* orthorhombic GaInTe$_{3}$ (space group Cmc2$_{1}$), +1.5% [100] uniaxial strain: r²SCAN+D3(BJ) (remark: without LO-TO splitting) ω$_{max}$(Γ) 231 cm-1
* La6LuScO2 (space group Fm-3m), +0.5% biaxial strain in the (001) plane: r2SCAN (remark: without LO-TO splitting) ω$_{max}$(Γ) 312 cm-1
* ZrSe5 (space group Cmcm), -0.8% uniaxial strain along [001]: PET-OMAD-S+D3(BJ) (machine-learned potential) (remark: without LO-TO splitting) ω$_{max}$(Γ) 300 cm-1
* monoclinic Sn$_{2}$CdBeSbAs$_{3}$ (space group Cm), (001) in-plane biaxial strain of -3.6%, no out-of-plane cell relaxation: SevenNet-0 (machine-learned potential) (remark: without LO-TO splitting) ω$_{max}$(Γ) 472 cm-1
* rhombohedral Au$_{3}$In$_{2}$Sb$_{5}$ (space group R3m): MACE-MPA-0 (machine-learned potential) (remark: without LO-TO splitting) ω$_{max}$(Γ) 152 cm-1
* NiSi2 (space group Fm-3m): LDA (remark: without LO-TO splitting) ω$_{max}$(Γ) 335 cm-1
* LaNiGa3 (space group I-4m2): PBEsol (remark: without LO-TO splitting) ω$_{max}$(Γ) 236 cm-1
* monoclinic ZrCu$_{2}$Se$_{3}$ (space group C2/m): PBEsol (remark: without LO-TO splitting) ω$_{max}$(Γ) 273 cm-1
* In2TiH6 (space group C2/m): rVV10 (remark: without LO-TO splitting) ω$_{max}$(Γ) 1435 cm-1
* orthorhombic ordered Ga$_{0.2}$Al$_{0.8}$As (space group Imm2): PET-MAD-S 1.6 (machine-learned potential) (remark: without LO-TO splitting) ω$_{max}$(Γ) 370 cm-1
* Zr2MoAu (space group P4/mmm), +0.75% shear strain between [100] and [001]: HSE06 (remark: without LO-TO splitting) ω$_{max}$(Γ) 236 cm-1
* tetragonal FeMnLaSi$_{2}$ (space group I-4m2): PBEsol (remark: without LO-TO splitting) ω$_{max}$(Γ) 405 cm-1
* rhombohedral ZnCdMgSe$_{3}$ (space group R3m): PET-OMAD-S (machine-learned potential) (remark: without LO-TO splitting) ω$_{max}$(Γ) 289 cm-1
* D022 VPd3 (space group I4/mmm), +2% biaxial strain in the (001) plane: PBEsol (remark: without LO-TO splitting) ω$_{max}$(Γ) 218 cm-1
* orthorhombic Sc$_{3}$GeSe$_{2}$ (space group Immm): HSE12 (remark: without LO-TO splitting) ω$_{max}$(Γ) 266 cm-1
* cubic tungsten(IV) oxide (space group Fm-3m), at 15 gigapascals: PBEsol (remark: without LO-TO splitting) ω$_{max}$(Γ) 595 cm-1
* orthorhombic MgCa$_{4}$Te$_{5}$ (space group Immm), (001) in-plane biaxial strain of -1%: PBEsol (remark: without LO-TO splitting) ω$_{max}$(Γ) 215 cm-1
* tetragonal ZnTiMg (space group P4/nmm): N12 (remark: without LO-TO splitting) ω$_{max}$(Γ) 276 cm-1
* hexagonal titanium(III) phosphide (space group P-6m2): HSE06 (remark: without LO-TO splitting) ω$_{max}$(Γ) 343 cm-1
* MgAg2SnSSe3 (space group Cm): MACE-MPA-0 (machine-learned potential) (remark: without LO-TO splitting) ω$_{max}$(Γ) 287 cm-1
* tetragonal BiIn$_{2}$AgS$_{2}$ (space group I-4m2): MACE-MPA-0 (machine-learned potential) (remark: without LO-TO splitting) ω$_{max}$(Γ) 253 cm-1
* SrMgZn2F8 (space group Cmmm), +0.8% biaxial strain in the (001) plane: PBEsol (remark: without LO-TO splitting) ω$_{max}$(Γ) 484 cm-1
* NiAs-type CuSn, shear strain of +4.5% between the [0001] and [11-20] directions: PBEsol (remark: without LO-TO splitting) ω$_{max}$(Γ) 236 cm-1
* triclinic ScSnRbF$_{6}$ (space group P1): PET-MAD-S 1.6 (machine-learned potential) (remark: doubtful; without LO-TO splitting) ω$_{max}$(Γ) 570 cm-1